Computed values

formula; symmetry; case; method; remark; result
orthorhombic Rh2SrB2; Fddd; -; GGA-PBEsol; -; density of states N(E) averaged over approximately E_F ± 0.4 eV 0.242 states/eV per atom
tetragonal Ni2Co2PtHf; P-4m2; (2+2) SL; GGA-PBEsol; -; "density of states N(E) averaged over approximately E_F ± 0.4 eV 1.252 states/eV per atom; DOS spin polarization near E_F -43.01 %; largest local magnetic moment (spin contribution) 1.278 μ_B"
trigonal Ag2Y2SiGe; P-3m1; (2+2) SL; r2SCAN-L; doubtful: the k-mesh, or the interpolation on it, may be too coarse; density of states N(E) averaged over approximately E_F ± 0.4 eV 0.330 states/eV per atom
Pd2Pt2CoNi; P21/m; 2 + 2 superlattice; GGA-PBEsol; -; "density of states N(E) averaged over approximately E_F ± 0.4 eV 1.244 states/eV per atom; DOS spin polarization near E_F -42.75 %; largest local magnetic moment (spin contribution) 2.053 μ_B"
TaCoNiAl; P3m1; 3 + 3 superlattice; GGA-PBEsol; -; "density of states N(E) averaged over approximately E_F ± 0.4 eV 0.643 states/eV per atom; DOS spin polarization near E_F -3.18 %; modulus of rigidity (Hill average) 74.56 GPa; aggregate Young's modulus Y (VRH) 200.3 GPa; largest local magnetic moment (spin contribution) 0.907 μ_B; Poisson's ratio (Hill) 0.343"
3R-TaS2; -; -; DFT-LDA; -; density of states N(E) averaged over approximately E_F ± 0.4 eV 0.636 states/eV per atom
NiAs-type ScTe; P63/mmc; -; r²SCAN; -; density of states N(E) averaged over approximately E_F ± 0.4 eV 0.755 states/eV per atom
hexagonal Ti4GeBCP; P-6m2; (2+2) SL; r²SCAN; -; density of states N(E) averaged over approximately E_F ± 0.4 eV 0.424 states/eV per atom
orthorhombic CoFeMn; Cmme; (2+2) SL; GGA-PBEsol; -; "density of states N(E) averaged over approximately E_F ± 0.4 eV 1.373 states/eV per atom; DOS spin polarization near E_F 11.24 %; largest local magnetic moment (spin contribution) 2.254 μ_B"
zircon-type CrLuO4; -; -; GGA-PBEsol; -; "density of states N(E) averaged over approximately E_F ± 0.4 eV 0.407 states/eV per atom; DOS spin polarization near E_F 92.69 %; largest local magnetic moment (spin contribution) 0.905 μ_B"
tetragonal Sc2Fe6N; P4/mmm; -; r2SCAN-L; -; "density of states N(E) averaged over approximately E_F ± 0.4 eV 0.666 states/eV per atom; DOS spin polarization near E_F -42.31 %; largest local magnetic moment (spin contribution) 2.194 μ_B"
orthorhombic LuGe; Cmcm; -; optB88-vdW; -; density of states N(E) averaged over approximately E_F ± 0.4 eV 0.465 states/eV per atom
monoclinic Hf4Y2C3N3; P2/c; (2+2) SL; r²SCAN; -; density of states N(E) averaged over approximately E_F ± 0.4 eV 0.130 states/eV per atom
PdRhAl4; P4/nmm; 2 + 2 superlattice; r²SCAN; -; density of states N(E) averaged over approximately E_F ± 0.4 eV 0.399 states/eV per atom
CrB-type NiB; -; -; HSE; -; "density of states N(E) averaged over approximately E_F ± 0.4 eV 0.196 states/eV per atom; modulus of rigidity (Hill average) 123.2 GPa; aggregate Young's modulus Y (VRH) 322.4 GPa; Poisson's ratio (Hill) 0.309; aggregate compressional wave velocity V_P 7.771 km/s; transverse sound velocity v_t of the polycrystalline aggregate 4.088 km/s"
hexagonal Pb4Rh3Co3Ba2; P6/mmm; (1+1) SL; LDA (VWN); doubtful; "density of states N(E) averaged over approximately E_F ± 0.4 eV 0.969 states/eV per atom; DOS spin polarization near E_F -26.45 %; largest local magnetic moment (spin contribution) 0.351 μ_B"
hexagonal Ru3Ir3Nb2; P-6m2; (1+1) SL; HISS+SOC; -; density of states N(E) averaged over approximately E_F ± 0.4 eV 0.573 states/eV per atom
Hf2Zr3Rh; R-3m; -; r²SCAN; -; density of states N(E) averaged over approximately E_F ± 0.4 eV 1.086 states/eV per atom
orthorhombic Ni3Co3Ir2; Pmm2; (1+1) SL; r2SCAN+rVV10; -; "density of states N(E) averaged over approximately E_F ± 0.4 eV 0.878 states/eV per atom; DOS spin polarization near E_F -44.36 %; largest local magnetic moment (spin contribution) 2.053 μ_B"
monoclinic Am2O2BrCl; P21/m; (2+2) SL; TM; doubtful; "density of states N(E) averaged over approximately E_F ± 0.4 eV 1.513 states/eV per atom; largest local magnetic moment (spin contribution) 5.922 μ_B"
tetragonal BiHfSb; P4/nmm; (1+1) SL; r²SCAN; -; "density of states N(E) averaged over approximately E_F ± 0.4 eV 0.312 states/eV per atom; modulus of rigidity (Hill average) 32.08 GPa; aggregate Young's modulus Y (VRH) 85.34 GPa; second-order elastic constant C11 125.8 GPa; second-order elastic constant C13 46.04 GPa; second-order elastic constant C33 147.9 GPa"
orthorhombic SnGaAu2Ba2; Pmc21; (1+1) SL; DFT-LDA; -; density of states N(E) averaged over approximately E_F ± 0.4 eV 0.614 states/eV per atom
monoclinic PdIrHf2Si2; P21/c; (2+2) SL; vdW-DF3-opt2; -; density of states N(E) averaged over approximately E_F ± 0.4 eV 0.465 states/eV per atom
tetragonal Ta2ZrHfGe2; I4mm; -; DFT-LDA; -; density of states N(E) averaged over approximately E_F ± 0.4 eV 0.501 states/eV per atom
CrFeIr6; P4/mmm; 1 + 1 superlattice; WC; -; "density of states N(E) averaged over approximately E_F ± 0.4 eV 0.952 states/eV per atom; DOS spin polarization near E_F 6.94 %; largest local magnetic moment (spin contribution) 2.581 μ_B"
CaLaCu2Si2Ge2; Cm; 2 + 2 superlattice; WC; -; density of states N(E) averaged over approximately E_F ± 0.4 eV 0.325 states/eV per atom
monoclinic CuPdTe2Se2; P2/m; (1+1) SL; HSEsol; -; density of states N(E) averaged over approximately E_F ± 0.4 eV 0.382 states/eV per atom
tetragonal La2BaO2; I4/mmm; -; BLYP; -; density of states N(E) averaged over approximately E_F ± 0.4 eV 0.986 states/eV per atom
Hf3Ti3Al2; Pmm2; 1 + 1 superlattice; DFT-LDA; -; density of states N(E) averaged over approximately E_F ± 0.4 eV 0.998 states/eV per atom
orthorhombic IrNiGe2; Pmc21; (1+1) SL; MVS; -; density of states N(E) averaged over approximately E_F ± 0.4 eV 0.277 states/eV per atom
monoclinic Pb3In3Ir4; P2/m; (1+1) SL; HSE; -; density of states N(E) averaged over approximately E_F ± 0.4 eV 0.332 states/eV per atom
tetragonal Al2CoIr2FeMn2; P-4m2; -; HISS; doubtful: the cell's symmetry or starting geometry may have kept it from a lower structure; "density of states N(E) averaged over approximately E_F ± 0.4 eV 0.308 states/eV per atom; DOS spin polarization near E_F -17.95 %"